Simulation summary

At the TASK level, lutetium on the lanthanum site (Lu(La)) in AlMnLa3S7 (P6_3) (1 of 6 replaced) (remark: not the ground state) shows a net spin magnetic moment per cell of 10 Bohr magnetons and a maximum local spin moment of 4.486 Bohr magnetons. At the GGA-PBEsol level, a neutral interstitial carbon atom (C(i)) in ZnAg2Sr (R-3m) (32-atom host supercell) shows a N(E) within ~0.4 eV of EF of 0.446 states/eV per atom. At the r²SCAN level, the (110) surface of Ni7Zn3 (C2/m) (10.3 Å film) shows a magnetic moment of 0.3 μB/atom. According to HSE12, a (100)-oriented PtIrYSi2 surface (P4/nmm) (slab thickness = 6.1 Å) (remark: doubtful: it includes the strain energy of another functional's geometry) has an E_surf of 2.0 J m⁻².